compound	symmetry	case	theory	remark	result
PdNb2Se6	C2/m	neutral Nb interstitial, 27-atom cell, from the pure elements	r²SCAN	doubtful: it includes the strain energy of another functional's geometry	E<sub>f</sub> 0.49 eV
Bi<sub>2</sub>O<sub>2</sub>Te (bismuth oxytelluride)	#139	Ru<sub>Bi</sub>, substituted fraction x = 1/10	HSE	-	electronic density of states near the Fermi level (within about 0.4 eV) 0.098 states/eV per atom; spin polarization near the Fermi level 95.56 %; total spin magnetic moment of the cell 1 Bohr magnetons; largest on-site spin moment 1.194 Bohr magnetons
HfZrSn intermetallic	#62	-	MACE-MPA-0 (machine-learned potential)	-	average volume per atom 22.2 Å³ per atom
tantalum tungsten titanium carbide (Ta<sub>2</sub>WTiC<sub>4</sub>)	#119	-	GGA-PBEsol	-	average volume per atom 10.5 Å³ per atom
Ta11W	Cmmm	-	PET-OMat-S (machine-learned potential)	-	average volume per atom 18.1 Å³ per atom
Au<sub>3</sub>AgSn<sub>2</sub> intermetallic	#63	(100) slab, d<sub>slab</sub> = 12.0 Å	HSE	-	electronic density of states near the Fermi level (within about 0.2 eV) 0.238 states/eV per atom
Zr4IrGa	I422	neutral Ga vacancy, 24-atom cell, from the pure elements	r²SCAN	-	E<sub>f</sub> 2.70 eV
CeOsSi3	I4mm	(100) surface, 10.4 Å film	r²SCAN+rVV10	-	electron work function 4.29 eV
silver indium zirconium telluride (AgInZrTe<sub>3</sub>)	#11	(010) slab, d<sub>slab</sub> = 4.1 Å	HSE	-	calculated energy gap 1.63 eV
Ta2Pd3	I4/mmm	-	SevenNet-l3i5 (machine-learned potential)	-	average volume per atom 16.3 Å³ per atom
Ti<sub>4</sub>C<sub>2</sub>SbP	#187	-	DFT-LDA	-	electronic density of states near the Fermi level (within about 0.4 eV) 0.510 states/eV per atom
Ag4Te11SI4	P1	close pair	DD-RSH-CAM	-	calculated maximum gap around the Fermi energy 1.893 eV; calculated HOMO-LUMO gap 1.893 eV